According to GGA-PBEsol, H4KRb3 (space group Cmmm) (remark: doubtful) has a mean electron mass of 0.48 m_e.
According to r²SCAN+rVV10, Co3RuPd4Si4 (space group I-42m) has a density of states within about 0.4 eV of the Fermi level of 0.558 states/eV per atom, a spin polarisation near the Fermi level of -57.14 % and a largest spin moment on one atom of 1.329 μB.
According to r²SCAN, Mg2PdH4 (space group I4/mmm) has a density of states within about 0.2 eV of the Fermi level of 0.114 states/eV per atom.
According to MS0, GeLi2PbSSe3 (space group Cm) (remark: doubtful) has a hole mass (harmonic mean over directions) of 0.597 m_e.
At the GGA-PBEsol level, As2CaCs2Mg (space group P-4m2) shows a mean electron mass of 0.19 m_e.
According to MS0, As5Mo6P (space group P-62m) has a volume of 15.6 Å³/atom.
According to GGA-PBEsol, Ba3Sn2O7 (space group Cmmm) (-1% biaxial strain in the (001) plane) has a static permittivity of 26.0.
At the DD-RSH-CAM level, C2INO (space group P-1) shows a calculated band gap of 5.66 eV.
At the HSE level, BrClFrK (space group P2/m) shows an energy of formation of -1.94 eV/atom.
At the r²SCAN level, Al2GaN4Sc (space group R3m) shows a calculated band gap of 3.10 eV.
At the PET-OMAD-S (machine-learned potential) level, BaCaCu4N2Si4 (space group Cmmm) shows a bulk modulus of 102 GPa.
According to DSH, rocksaline MgMoN2 has a calculated smallest direct gap of 2.435 eV.
At the GGA-PBEsol level, HfP4Ta3 (space group Pm-3m) shows an energy of formation of -0.68 eV/atom.
At the r²SCAN level, Ba2Au2Sn (space group Immm) (-3% biaxial strain in the (100) plane) shows a density of states within about 0.2 eV of the Fermi level of 0.297 states/eV per atom, an energy relative to the unstrained cell of 11.52 meV/atom and a mean in-plane stress, positive in tension of -2.124 GPa.
At the DFT-LDA level, Cr6S (space group P-31m) shows a volume of 11.7 Å³/atom.
According to DFT-LDA, LaYMo2B2N2 (space group P4mm) has a volume of 13.3 Å³/atom.
According to r²SCAN+rVV10, Mg3S3TeZn (space group Pm) has an energy of formation of -1.37 eV/atom.
At the GGA-PBEsol level, AsFrNa2S4 (space group I-42m) (biaxially strained by +2.25% in the (100) plane) shows a volume of 29.2 Å³/atom.
According to TASK, BaCaO6ScTa (space group F-43m) (remark: doubtful) has a hole mass (harmonic mean over directions) of 1.301 m_e.
According to HSE, Al3BNP3 (space group Cm) (external pressure of 2 GPa) has a lattice constant a of 11.62 Å, a lattice constant b of 3.472 Å, a lattice constant c of 6.123 Å, a density of 2.703 g/cm³, a mean distance to the nearest neighbour of 1.970 Å and a shortest distance from B to its first shell of neighbours of 1.601 Å.
According to HSE, CdO2Zn (space group P3m1) has a calculated smallest direct gap of 0.952 eV.
According to GGA-PBEsol, Ba2CuNiGe6 (space group Amm2) (on the lattice of Ba2CuAgGe6) has a lowest optical phonon at the zone centre (negative if imaginary) of 74.15 cm⁻¹.
At the r²SCAN+D3(BJ)-ATM level, GeO8P2Sr (space group C2/m) (remark: doubtful: it includes the strain energy of another functional's geometry) shows an energy of formation of -2.58 eV/atom.
At the GGA-PBEsol level, As5Ga5InP (space group Pmm2) shows a lowest optical phonon at the zone centre (negative if imaginary) of 44.81 cm⁻¹, a mean lattice thermal conductivity at 300 K of 16.85 W/(m K) and a mean lattice thermal conductivity at 300 K with a single isotope of each element of 17.02 W/(m K).
At the mBEEF level, As4B2GaIn (space group Amm2) shows a volume of 19.1 Å³/atom.
At the HSE06+D3(BJ) level, PtSe3TeZr (space group P3m1) shows a density of states within about 0.2 eV of the Fermi level of 0.136 states/eV per atom, a shear modulus (Hill average) of 34.40 GPa, a Young's modulus (Hill average) of 83.66 GPa, an elastic constant C11 of 140.4 GPa, an elastic constant C12 of 38.30 GPa and an elastic constant C13 of 21.62 GPa.
At the r²SCAN level, CoIrMoW (space group Pmmm) (lattice parameters set to WMoIrPt values) shows a calculated band gap of 0.00 eV.
At the GGA-PBEsol level, Ti5Nb (space group Cmmm) shows a density of states within about 0.2 eV of the Fermi level of 1.926 states/eV per atom.
At the HSE level, pyrite-type CdO2 (biaxially strained by -2.4% in the (110) plane) shows a volume of 12.3 Å³/atom.
At the r²SCAN level, AlCMo (space group P4/nmm) (lattice parameters set to NbAlC values) shows a density of states within about 0.2 eV of the Fermi level of 0.468 states/eV per atom, a Drude plasma energy (mean over directions) of 6.080 eV, a Drude plasma energy (in the basal plane) of 7.187 eV, a Drude plasma energy (along c) of 2.758 eV, a resistivity times mean free path, ρλ (mean over directions) of 8.864 10⁻¹⁶ Ω m² and a resistivity times mean free path, ρλ (in the basal plane) of 6.453 10⁻¹⁶ Ω m².
At the GGA-PBEsol level, B2CTa2W (space group Amm2) shows a density of states within about 0.2 eV of the Fermi level of 0.541 states/eV per atom, a Drude plasma energy (mean over directions) of 4.127 eV and a resistivity times mean free path, ρλ (mean over directions) of 11.80 10⁻¹⁶ Ω m².
According to r²SCAN+D3(BJ), ZrPt2SSe5 (space group P3m1) has an energy of formation of -0.82 eV/atom.